Calculated properties

Calculations on Ta7BiGa4C4 (space group P-6m2) (middle pair) with PBEsol yield a DOS within ~0.4 eV of EF of 0.392 states/eV per atom.

Calculations on the neutral point defect V_Ga (site 2 of 4) in trigonal ordered In0.5Ga0.5S0.25Se0.75 (space group P3m1, No. 156) (relative to the pure elements, supercell of 48 atoms) with rVV10 yield a formation energy E_f of 2.2 eV.

With HSE06, we obtain for the neutral point defect Sb_As (site 1 of 4) in tetragonal ordered GaAs0.625Sb0.375 (space group P-4, No. 81) (relative to the pure elements, supercell of 32 atoms) (remark: doubtful: it includes the strain energy of another functional's geometry) a formation energy E_f of 0.6 eV.

Calculations on orthorhombic YAlGeO5 (space group Pbam, No. 55) with r²SCAN0 yield a theoretical widest band gap in the vicinity of the Fermi level of 7.318 eV and a theoretical E_gap (HOMO-LUMO) of 7.318 eV.

Calculations on trigonal Ni6AuAg3InSn (space group P3m1, No. 156) with HSE06 yield a DOS within ~0.4 eV of EF of 0.457 states/eV per atom and an ω_max(Γ) of the simulation cell of 294.6 cm-1.

With PBEsol, we obtain for CdAl4As2P2S (space group Pm) an onset energy of strong light absorption (abs. coeff. 10/μm) of 2.898 eV, a reflectance at 589 nm of 30.24 %, a RI at 589 nm of 3.443, an optical constant k at λ = 589 nm of 0.050, a RI at 193 nm of 1.409 and an optical constant k at λ = 193 nm of 2.500.

Calculations on a neutral Ti vacancy (8-fold site) in Ti5Rh3 (space group P63/mcm) (32-atom cell, Ti-rich) with PBEsol yield a formation energy E_f of 1.3 eV.

With r2SCAN, we obtain for monoclinic IrSbAs (0 1 0) (space group P21/c, No. 14) (slab thickness = 9.5 Å) an E_surf of 1.3 J m⁻².

Calculations on the neutral point defect S_i in trigonal ordered NaNbSe1.5S0.5 (space group P3m1, No. 156) (relative to the pure elements, supercell of 32 atoms) with PBEsol yield a formation energy E_f of 1.7 eV.

With MS0, we obtain for the point defect Ga_Si (site 1 of 3) in orthorhombic ordered Ge0.4Si0.6 (space group Imma, No. 74) (x_Ga = 16.7%) a theoretical widest band gap in the vicinity of the Fermi level of 0.295 eV and a theoretical E_gap (HOMO-LUMO) of 0.000 eV.

With PBEsol, we obtain for orthorhombic Au2Ag6Sb (0 1 0) (space group Immm, No. 71) (slab thickness = 4.3 Å) an E_surf of 1.1 J m⁻².

Calculations on the neutral point defect Al_Sn in rhombohedral CdAl2SnO6 (space group R3, No. 146) (40-site supercell) with HSE06 yield a theoretical widest band gap in the vicinity of the Fermi level of 3.811 eV, a theoretical E_gap (HOMO-LUMO) of 0.000 eV, a total spin moment per cell of 1 μ_B and a largest single-site spin moment (m_max) of 0.107 μ_B.